First-principles data

DFT (r2SCAN) run on K4I2O9 (potassium dimesoperiodate) in P6_3/mmc, No. 194 (remark: has imaginary modes) finished: electronic part of the relative permittivity (ε_el) = 2.59, refr. index = 1.61, double refraction = 0.063, sub-bandgap reflectance = 0.055, electronic polarizability = 21.3 Å³ per formula unit, highest polar LO phonon frequency = 835 cm-1
DFT (r2SCAN) run on antiperovskite Nd3InN finished: root-mean-square displacement of Nd along one axis at 298 K = 0.088 angstrom, root-mean-square displacement of In along one axis at 298 K = 0.093 angstrom, root-mean-square displacement of N along one axis at 298 K = 0.079 angstrom
r2SCAN + spin-orbit coupling run on Ca3Ta2O8 in C2/c, No. 15, p-type transport finished: maximum PF/τ at room temperature = 14 ×10¹⁰ W/(m K² s), maximum PF/τ at 600 K = 16 ×10¹⁰ W/(m K² s), maximum PF/τ at 900 K = 15 ×10¹⁰ W/(m K² s)
r2SCAN+U run on TbCrTeO6 in P-31c, at 300 K finished: third-order force as a percentage of the second-order force for classical thermal displacements = 13, % of heat-carrying phonon scattering from 4ph processes = 4, 100 × κ_C/(κ_P + κ_C) = 3